DFT results

## wurtzite GaN (P63mc), interstitial Ti, charge +3, spin 1/2, about Cs symmetry, nucleus: Ti with 6 N at 1.83 to 2.68 Å and 5 Ga at 2.46 to 2.58 Å, part of the defect and with the most spin
DD-PBE0 on HSE06 geometries results
Voronoi spin population of the atom: 0.824 electrons

## alpha-quartz SiO2, Ge–S defect pair (Ge_Si–S_O), in the q = 0 charge state
r2SCAN results
atoms-in-molecules (AIM) charge of one silicon atom 3.4 Å from the defect's center: 3.25 e
mean Bader charge on 2 O atoms at 3.5 Å from the defect centre: -1.63 e
atoms-in-molecules (AIM) charge of one oxygen atom 3.6 Å from the defect's center: -1.64 e
atoms-in-molecules (AIM) charge of one oxygen atom 3.7 Å from the defect's center: -1.63 e
atoms-in-molecules (AIM) charge of one silicon atom 3.7 Å from the defect's center: 3.25 e
mean Bader charge on 2 O atoms at 3.8 Å from the defect centre: -1.63 e

## Zr5RuSb3 (P63/mcm), r2SCAN structure
r2SCAN + SOC results
Sharvin conductance per unit area through the (0001) plane: 0.451 ×10¹⁵ S/m²
Sharvin conductance per unit area through the (10-10) plane: 0.295 ×10¹⁵ S/m²
Sharvin conductance per unit area through the (11-20) plane: 0.297 ×10¹⁵ S/m²
Sharvin conductance per unit area through the (10-11) plane: 0.408 ×10¹⁵ S/m²

## clean Ru(0001), methoxo(methyl)bis(methylcyclopentadienyl)hafnium adsorbed on a full inhibitor layer of (dimethylamino)trimethylsilane (bound by SiMe3(NMe2) → SiC5H14N* + ½ H2; 1.9 per nm²), less one molecule per cell,, 1.57 nm² supercell
optB88-vdW//r2SCAN+rVV10 results
remark: not checked against measurements
molecular adsorption energy (negative if bound): -1.32 eV

## ZnO, Hf atom occupying a Zn lattice site (Hf_Zn)
HSE06 results
remark: a further charge may be stable
maximum stable charge state: 2 e
lowest stable net charge: 0.00 e

## low-density amorphous structure of InGaZnO4 at 5.53 grams per cubic centimetre, Zn atom (bonded to 4 O at 1.94 to 2.02 Å) (the higher in coupling of 2 such), pristine structure from quench run 7
r2SCAN with semicore states results
remark: such values missed their lab check; a learned potential made the glass
C_Q (e²qQ/h) of ⁶⁷Zn: 23.2 MHz

## Ge4Se3S (P-1, no. 2), F in an interstitial position (F_i), ordered phase of the alloy
HSE06 results
remark: a lower state may be missing; this method missed its lab check
(+1/-1) thermodynamic transition level above the valence band edge: 0.93 eV
(+1/-1) thermodynamic transition level below the conduction band edge: 0.54 eV

## amorphous HfO2 bearing 6.7 OH groups per square nanometer, C atom (bonded to 2 H, N and C) of intact adsorbed BuNH2, 0.84 nm⁻² coverage
r2SCAN ΔSCF on r2SCAN+rVV10 geometries results
remark: not checked against measurements; one small patch, and a learned potential made the glass
core-level C 1s binding-energy shift (relative to C bonded to 2 H, N and C in gaseous BuNH2): -0.61 eV
initial-state part of the C 1s shift (relative to C bonded to 2 H, N and C in gaseous BuNH2): 0.72 eV
final-state (screening) part of the C 1s shift (relative to C bonded to 2 H, N and C in gaseous BuNH2): -1.33 eV

## gas-phase dissociative ionization e⁻ + Si(nBu)F3 → SiF3⁺ + nBu + 2 e⁻
r2SCAN-D4//ωB97X-D3(BJ) results
remark: not checked against measurements
thermodynamic threshold energy at 0 K: 13.12 eV

## a Si dangling bond (backed by three Si) near the interface of SiO2 on Si0.75Ge0.25(001) strained to Si, 0.8 Å into the Si0.75Ge0.25 from interface 2, total charge 0, reaction: Si• + H2O → Si-OH + H
RPBE results
remark: one path at one site in one model; the bonds that change differ from those named; the released atom ends up bonded, not free; not checked against measurements
energy of the transition state with respect to the neutral dangling bond plus free H2O: 1.32 eV
E_FS − E(DB⁰) − E(H2O, gas): 0.52 eV

## atomic H adsorbate/tetragonal MoSi2(112) (Si-terminated)
rev-vdW-DF2 results
q_ads (Bader): -0.62 e
work-function difference between the surface with and without the adsorbate, one adsorbate per 1.24 nm²: 0.03 eV
ω_max of the adsorbate (harmonic): 2010 cm^-1

## amorphous oxide with a metal composition of In:Ga:Zn = 1:1:2, Zn atom (bonded to 4 O; 3.38 Å from the defect) at an O vacancy holding two H (charge 0; as two H on metals; the missing O was bonded to 1 In, 1 Ga and 2 Zn; nearest metals In at 1.9 Å, Zn at 2.4 Å, Zn at 2.4 Å, Ga at 2.7 Å and Zn at 3.4 Å)
r2SCAN results
remark: not checked against measurements; a learned potential made the glass; includes a lasting rearrangement of the glass; with the core hole its sign may differ
Zn 1s binding energy shift in the initial-state approximation, relative to the Zn mean in the pristine film: -0.04 eV
Zn 1s BE shift (initial state only, same atom, defective minus pristine): -0.04 eV